First-principles data

Formula & Symmetry & Case & Theory & Remark & Result \\
\hline
VCo & Pm-3m & on the lattice of VRu & PBEsol & - & electronic density of states near the Fermi level (within about 0.2 eV) 1.026 states/eV per atom; average electron speed at the Fermi level 2.436 10⁵ m/s; degree of spin polarisation around EF 72.88 %; largest atomic spin magnetic moment 1.299 μ_B \\
TiIrBi intermetallic & F-43m, cubic & - & LDA & without LO-TO splitting & highest phonon wavenumber at q = 0 (without LO–TO splitting) 205 cm^-1 \\
NaTaF6 (sodium hexafluorotantalate) & Fm-3m, cubic & - & MS2 & - & calculated direct band gap 6.757 eV \\
barium zinc hydride (Ba2ZnH6) & P-3m1, trigonal & - & PBEsol & - & lowest zone-centre optic mode frequency (negative when imaginary) 99.90 cm^-1; direction-averaged optical dielectric constant 6.272; orientationally averaged refractive index in the long-wavelength limit 2.505; optical birefringence (extraordinary minus ordinary) -0.083 \\
Cd3Mg2STe4 & R3m, rhombohedral & - & PBEsol & - & Debye temperature from elastic constants 175.1 K \\
palladium nickel oxide (PdNiO2) & R-3m, rhombohedral & (0001) biaxial strain, ε = +0.5% & r2SCAN & - & electronic density of states near the Fermi level (within about 0.2 eV) 0.590 states/eV per atom; average electron speed at the Fermi level 3.073 10⁵ m/s; ΔE vs. the undeformed cell 0.552 meV/atom; average in-plane stress (tensile positive) 1.608 GPa \\
MgSnCu3Ag intermetallic & R3m, rhombohedral & - & PBEsol & - & bulk modulus K 108 GPa \\
cadmium magnesium sulfide (CdMg3S4) & R3m, rhombohedral & at a pressure of 0.5 GPa & r2SCAN & - & average volume per atom 23 Å^3/atom \\
indium gallium aluminum antimonide (InGa2AlSb4) & P-42m, tetragonal & (001) biaxial strain, ε = +2% & optB88-vdW & - & ΔE vs. the undeformed cell 4.979 meV/atom; average in-plane stress (tensile positive) 1.243 GPa \\
LaTeF & P63/mmc & - & PBEsol & - & E_f -2.8 eV atom⁻¹ \\
In2SrF4 & I4/mmm & - & rVV10 & - & density 4.910 g/cm^3; mean distance to the closest neighbouring atom 2.482 Å; unit-cell edge length a 4.103 Å; c lattice constant 15.80 Å; average distance from the Sr site to its 8 nearest neighbors 2.511 Å \\
hafnium aluminum boride (Hf2AlB6) & P6/mmm, hexagonal & - & HSE06 & - & bulk modulus K 242 GPa \\